First-principles data

With r2SCAN, we obtain for Nb5Mo4Al [P4/mmm, No. 123] a niobium 4d occupation number per atom of 4.2, a barycentre of the filled part of the Nb 4d band referenced to the Fermi energy of -2.24 eV, a molybdenum 4d occupation number per atom of 5.2, a barycentre of the filled part of the Mo 4d band referenced to the Fermi energy of -2.09 eV, an aluminum 3p occupation number per atom of 2.2 and a barycentre of the filled part of the Al 3p band referenced to the Fermi energy of -2.97 eV.
With HSE06, we obtain for SrGd2F8 [C2/m, No. 12] a calculated smallest valence-to-conduction band separation at the same k-point of 9.25 eV.